Calculated properties

hydroxylated α-cristobalite SiO₂(101) with 4.9 single silanols per nm², reaction O-Mn(C5H5)* + H2O → O-Mn(OH)* + CpH (co-reactant's ligand exchange; following O-H* + MnCp2 → O-Mn(C5H5)* + CpH; the grafted Mn is bonded to one O and one OH of the surface), 1.63 nm² surface cell by transition-state theory on rev-vdW-DF2//r2SCAN+rVV10 (remark: r2SCAN+rVV10 missed its lab check on barriers; a lower path may exist; the products lie above the transition state; the reference surface isn't in its lowest form; the reference surface relaxed to a lower form) → log k (base 10, s⁻¹) referenced to the adsorbed state, T = 300 °C 8.9, log k (base 10, s⁻¹) referenced to the adsorbed state, T = 400 °C 9.4
clean Si0.5Ge0.5(001)-2×1, strained to the lattice of Si (−2.0%), reaction SiH3CH3(g) → SiH2CH3* + H* (dissociative adsorption; SiH2CH3 goes to the Ge atom and H to the Si atom) at the two atoms of one dimer (bare Si and bare Ge), 2.36 nm² cell by transition-state theory on HSE06-D3(BJ)//r2SCAN+rVV10 (remark: r2SCAN+rVV10 missed its lab check on barriers; one random arrangement of the alloy) → log k (base 10, s⁻¹) referenced to the adsorbed state, T = 800 °C 10.5, log k (base 10, s⁻¹) referenced to the adsorbed state, T = 1000 °C 10.9
Si(100)-2×1 slab with the dangling bond of every dimer atom saturated by one H, reaction Si-H* + SiH3(NiPr2) → Si-NiPr2* + SiH4 (ligand's swap with surface hydrogen), 1.18 nm² supercell by transition-state theory on r2SCAN+rVV10 (remark: not checked against measurements; a higher saddle may lie on the way) → decadic logarithm of the unimolecular rate constant (s⁻¹) for reaction of the adsorbed complex at 100 °C -10.0, decadic logarithm of the unimolecular rate constant (s⁻¹) for reaction of the adsorbed complex at 200 °C -5.3, decadic logarithm of the unimolecular rate constant (s⁻¹) for reaction of the adsorbed complex at 300 °C -2.2, decadic logarithm of the unimolecular rate constant (s⁻¹) for reaction of the adsorbed complex at 400 °C -0.1
H-terminated Ge(110) (one H per surface Ge atom), etch step (*Ge)(*GeH)2Ge(OH) + H2O(g) + H2O(g) → (*Ge)(*GeH)Ge(OH)2 + *GeH2 + H2O(g) (H2O breaking the Ge-Ge chain bond, with a second H2O as the proton's relay), 1.36 nm² surface cell by transition-state theory on HSE06-D3(BJ)//r2SCAN+rVV10 with a ωB97M-V cluster correction (remark: r2SCAN+rVV10 missed its lab check on barriers; a lower path may exist) → decadic logarithm of the barrier-crossing rate constant in s⁻¹ from the adsorbed state at 25 °C -29.3, decadic logarithm of the barrier-crossing rate constant in s⁻¹ from the adsorbed state at 250 °C -11.9, decadic logarithm of the barrier-crossing rate constant in s⁻¹ from the adsorbed state at 600 °C -2.7
amorphous HfO₂ with 6.7 F/nm², ligand transfer F* + GaCl3 → Cl* + GaFCl2, which hands Cl to a top Hf atom (originally bonded to 5 F and 1 O), 1.19 nm² surface cell by transition-state theory on r2SCAN+rVV10 (remark: this method missed its lab check on barriers; a higher saddle may lie on the way; a lower path may exist; one patch of a glass that a learned potential made; the barrier may be largely the molecule's release from another site; the products lie above the transition state; the surface is metastable, as it has a lower form) → common logarithm of the elementary-step rate constant in s⁻¹ at 150 °C, referenced to the adsorbed state 4.1, common logarithm of the elementary-step rate constant in s⁻¹ at 250 °C, referenced to the adsorbed state 5.6, common logarithm of the elementary-step rate constant in s⁻¹ at 350 °C, referenced to the adsorbed state 6.6
otherwise bare InAs(110), reaction AsH2* → AsH* + H* (decomposition of an adsorbed fragment; the group's H moves to a surface As atom that is three or more bonds from its site) at two bonded surface atoms (In-AsH2 and As-H), 1.57 nm² surface cell by transition-state theory on HSE06-D3(BJ)//r2SCAN+rVV10 (remark: r2SCAN+rVV10 missed its lab check on barriers; a higher saddle may lie on the way; the surface rearranged as it relaxed) → log10 k (k in s⁻¹) at 400 °C 2.7, log10 k (k in s⁻¹) at 550 °C 4.3, log10 k (k in s⁻¹) at 700 °C 5.4
GaAs(110), with one OH on each top Ga and one H on each top As, reaction O-H* + TiCl4 → O-TiCl3* + HCl (first ligand exchange), 1.35 nm² cell by transition-state theory on ωB97M-V//r2SCAN+rVV10 (remark: r2SCAN+rVV10 missed its lab check on barriers; a lower path may exist) → log k (base 10, s⁻¹) referenced to the adsorbed state, T = 100 °C 5.0, log k (base 10, s⁻¹) referenced to the adsorbed state, T = 200 °C 6.7, log k (base 10, s⁻¹) referenced to the adsorbed state, T = 300 °C 7.8, log k (base 10, s⁻¹) referenced to the adsorbed state, T = 400 °C 8.6
β-Si3N4(0001) with 6.0 NH2 and 6.0 NH per nm², reaction N-H* + TiCp(NMe2)3 → N-Ti(C5H5)(NMe2)2* + HNMe2 (first ligand exchange), 1.50 nm² cell by transition-state theory on HSE06-D3(BJ)//r2SCAN+rVV10 with a ωB97M-V cluster correction (remark: r2SCAN+rVV10 missed its lab check on barriers) → decadic logarithm of the unimolecular rate constant (s⁻¹) for reaction of the adsorbed complex at 100 °C -8.9, decadic logarithm of the unimolecular rate constant (s⁻¹) for reaction of the adsorbed complex at 200 °C -4.5, decadic logarithm of the unimolecular rate constant (s⁻¹) for reaction of the adsorbed complex at 300 °C -1.6, decadic logarithm of the unimolecular rate constant (s⁻¹) for reaction of the adsorbed complex at 400 °C 0.4
hydroxylated bixbyite In₂O₃(111) surface with a bridging OH density of 3.4 nm⁻², reaction O-H* + InBr3 → O-InBr2* + HBr (first ligand exchange), 1.78 nm² surface cell by transition-state theory on r2SCAN+rVV10 (remark: this method missed its lab check on barriers; the products lie above the transition state; the saddle may be that of another motion) → log k (base 10, s⁻¹) referenced to the adsorbed state, T = 100 °C -12.1, log k (base 10, s⁻¹) referenced to the adsorbed state, T = 200 °C -6.6, log k (base 10, s⁻¹) referenced to the adsorbed state, T = 300 °C -2.9, log k (base 10, s⁻¹) referenced to the adsorbed state, T = 400 °C -0.4